DFT results

Formula & Symmetry & Theory & Imaginary dielectric function ε2 (interband only) at 3 eV & Imaginary dielectric function ε2 (interband only) at 5 eV \\
\hline
NiZrBC & P4/nmm & r2SCAN meta-GGA & 11 & 9.6 \\